DFT results

Crystal & Space group & Functional & Heat of formation [eV per atom] \\
\hline
MgCd$_{2}$HgS$_{4}$ & I$\bar{4}$2m & PET-OMAD-S (machine-learned potential) & -0.72 \\
RuGaGe & F$\bar{4}$3m & r²SCAN & -0.07 \\
TaRuAl & Imma & r²SCAN & -0.41 \\
Hf$_{2}$TaN$_{3}$ & Immm & r²SCAN & -1.59 \\